DFT results

HSE06@PBE gives a freestanding sheet of boron monoarsenide a calculated smallest direct gap of 1.197 eV.
DFT-PBE predicts that TiNb<sub>2</sub>TaC<sub>4</sub> in P2/m (uniaxial [100] strain of +4.5%) has a volume of 11.3 Å³ per atom.
DFT-PBEsol predicts that Li16TaNbP8O in R3 (+1.5% biaxial strain in the (0001) plane) (remark: doubtful: the k-points may have missed a band edge, or a crossing of bands) has a hole mass (harmonic mean over directions) of 1.132 m_e.
SevenNet-l3i5 (machine-learned potential) predicts that Hf<sub>4</sub>VC<sub>5</sub> in R-3m has a volume of 11.8 Å³ per atom.
DFT-PBEsol gives lanthanum orthotantalate in Cmc2<sub>1</sub> (+1.2% (001) biaxial strain) an energy relative to the unstrained cell of 2.534 meV/atom and a mean in-plane stress, positive in tension of 2.800 GPa.
DFT-PBE gives V<sub>12</sub>AlSn<sub>3</sub> in Pmmm (+0.75% (100) biaxial strain) (remark: doubtful) a density of states within about 0.4 eV of the Fermi level of 1.274 states/eV per atom.
DFT (r2SCAN) gives HfNb<sub>2</sub>N<sub>3</sub> in I4/mmm ((110) in-plane biaxial strain of +1.5%, no out-of-plane cell relaxation) a density of states within about 0.2 eV of the Fermi level of 0.308 states/eV per atom, an energy relative to the unstrained cell of 10.87 meV/atom and a mean in-plane stress, positive in tension of 9.930 GPa.
PET-OMAD-S (machine-learned potential) gives ordered Ga<sub>0.2</sub>Al<sub>0.8</sub>P in Imm2 a volume of 20.4 Å³ per atom.
DFT-PBEsol predicts that MgNi4S6 in R-3 has a density of states within about 0.4 eV of the Fermi level of 0.585 states/eV per atom.
DFT (LDA) predicts that Mo2S2SeTe in P3m1 (remark: doubtful: it includes the strain energy of another functional's geometry) has an energy of formation of -0.75 eV per atom.
DFT-PBEsol gives Ru<sub>2</sub>Ir<sub>5</sub>Co<sub>5</sub> in P3m1 (+1% (10-10) biaxial strain) a calculated band gap of 0.00 eV.
HSE06@PBE predicts that ordered Al<sub>0.5</sub>In<sub>1.5</sub>O<sub>3</sub> in R3 ((10-10) in-plane biaxial strain of -3%, no out-of-plane cell relaxation) has a calculated smallest direct gap of 3.544 eV.
PET-OMAD-S+D3(BJ) (machine-learned potential) gives ordered Zr<sub>0.5</sub>Ti<sub>0.5</sub>O<sub>2</sub> in P-4m2 (at p = 10 GPa) a volume of 9.7 Å³ per atom.
rigid-ion Morse (force field) gives SnGe<sub>2</sub>SiO<sub>8</sub> in Immm a bulk modulus of 270 GPa.
Tersoff (force field) gives ordered Ge<sub>0.75</sub>Si<sub>0.25</sub> in Cm a volume of 21.9 Å³ per atom.
DFT (LDA) gives HfCoGe2Si2 in C2 (at 5 GPa) a volume of 14.0 Å³ per atom.